First-principles data

Formula  System  Theory  Remark  Result
Al(N(CH3)2)3(ads) + ZrI4(ads) → Al(N(CH3)2)3I(ads) + ZrI3(ads) on Al-terminated D0₂₃-ZrAl3(110)  -  optB88-vdW//rev-vdW-DF2  this method puts whole depositions too far uphill  reaction energy (each species adsorbed separately) 0.64 eV
reaction (CH3)2NNH2* → N(CH3)2* + NH2* on Mo(110) precovered with 1.1 PhMe per nm²  1.75 nm² cell  r2SCAN+rVV10//rev-vdW-DF2  the same calculation in rev-vdW-DF2 missed its lab check on clean surfaces' barriers; the clean surface's cell may differ in width  energy of the transition state less that on the clean surface, both relative to the gas 0.24 eV